Simulation summary

tetragonal AsBaCu in No. 109; MACE-MPA-0 (machine-learned potential) (remark: without LO-TO splitting); highest zone-center phonon: 163 cm⁻¹
tetragonal Pd3Sc2Si4Zn in No. 115; MACE-MPA-0 (machine-learned potential) (remark: without LO-TO splitting); highest zone-center phonon: 366 cm⁻¹
Fr3HCl2 in P-3m1; HSEsol (remark: without LO-TO splitting); highest zone-center phonon: 564 cm⁻¹
orthorhombic BaIn4O7 in No. 59; SevenNet-l3i5 (machine-learned potential) (remark: without LO-TO splitting); highest zone-center phonon: 566 cm⁻¹
trigonal Bi4TiZr3 in No. 156; SevenNet-l3i5 (machine-learned potential) (remark: without LO-TO splitting); highest zone-center phonon: 204 cm⁻¹
cubic AgAuSn in No. 216; vdW-DF3-opt1 (remark: without LO-TO splitting); highest zone-center phonon: 139 cm⁻¹
rhombohedral LaNbO6PbZn in No. 146; MACE-MPA-0 (machine-learned potential) (remark: without LO-TO splitting); highest zone-center phonon: 711 cm⁻¹
Au8AgPb2 in C2/m; PET-OMAD-S (machine-learned potential) (remark: without LO-TO splitting); highest zone-center phonon: 159 cm⁻¹
tetragonal FeNi3Ti4 in No. 123; SevenNet-0 (machine-learned potential) (remark: without LO-TO splitting); highest zone-center phonon: 242 cm⁻¹
orthorhombic Ca2La3O8Y in No. 38; MACE-MPA-0 (machine-learned potential) (remark: without LO-TO splitting); highest zone-center phonon: 701 cm⁻¹
rhombohedral cadmium metastannate in No. 155; PBEsol+D3(BJ) (remark: without LO-TO splitting); highest zone-center phonon: 620 cm⁻¹
tetragonal Ge2MnPdY in No. 119; PET-OMat-S (machine-learned potential) (remark: without LO-TO splitting); highest zone-center phonon: 247 cm⁻¹
Eu4PdCuZn2 in P-6m2; rVV10 (remark: without LO-TO splitting); highest zone-center phonon: 204 cm⁻¹
tetragonal CuGa2S2Sb in No. 119; DFT-PBEsol (remark: without LO-TO splitting); highest zone-center phonon: 317 cm⁻¹
tetragonal CoCu2In2PtZr2 in No. 115; MACE-MPA-0 (machine-learned potential) (remark: without LO-TO splitting); highest zone-center phonon: 191 cm⁻¹
tetragonal CaPt3Sc2 in No. 123; MACE-MPA-0 (machine-learned potential) (remark: without LO-TO splitting); highest zone-center phonon: 240 cm⁻¹
tetragonal AuFSeSr in No. 129; DFT (LDA) (remark: without LO-TO splitting); highest zone-center phonon: 289 cm⁻¹
rhombohedral Ag2Cu3 in No. 166; PET-OMat-S (machine-learned potential) (remark: without LO-TO splitting); highest zone-center phonon: 234 cm⁻¹
hexagonal Al2CuInO4 in No. 187, uniaxial strain ε = -1.5% along [11-20]; DFT-PBEsol (remark: without LO-TO splitting); highest zone-center phonon: 789 cm⁻¹
Ca2MgSO6 in Fm-3m; SevenNet-0 (machine-learned potential) (remark: without LO-TO splitting); highest zone-center phonon: 969 cm⁻¹
orthorhombic strontium hafnium selenide in No. 38; DFT-PBEsol (remark: without LO-TO splitting); highest zone-center phonon: 224 cm⁻¹
rhombohedral Cu3MoTi3 in No. 160; SevenNet-0 (machine-learned potential) (remark: doubtful: it relaxed to a cell whose proportions differ from the given one's by over 8%; without LO-TO splitting); highest zone-center phonon: 237 cm⁻¹
tetragonal Co4Nb3Ta in No. 123; MACE-MPA-0 (machine-learned potential) (remark: doubtful: it relaxed to a cell whose proportions differ from the given one's by over 8%; without LO-TO splitting); highest zone-center phonon: 209 cm⁻¹
MgNbRuAl in F-43m; DFT (LDA) (remark: without LO-TO splitting); highest zone-center phonon: 369 cm⁻¹